Calculated properties

With PET-MAD-S 1.6 (machine-learned potential), we obtain for monoclinic Bi6Ca2In3Sr in C2/m a bulk modulus of 35 GPa.
Calculations on cubic CsKSe in F-43m with MACE-MPA-0+D3(BJ) (machine-learned potential) yield a bulk modulus of 12 GPa.